Q: What does optB88-vdW//r2SCAN+rVV10 give for the reaction O-H* + RuCp2 → O-Ru(C5H5)* + CpH (RuCp2 = bis(cyclopentadienyl)ruthenium) at a full inhibitor layer of butylphosphonic acid (bound by BuPO3H2 + OH* → PC4H10O3* + H2O; 3.4 per nm²), less one molecule per cell, on amorphous SiO2 with 4.1 OH per nm² (1.45 nm² cell) (remark: not checked against measurements; an unconfirmed saddle; one patch of a glass that a learned potential made; the slab has a lower form)?
A: The apparent barrier (transition state vs. separated reactants) is 0.97 eV, the activation barrier from the adsorbed state is 2.23 eV and the ΔE_TS, inhibited minus uninhibited surface, each at its best site is 0.72 eV.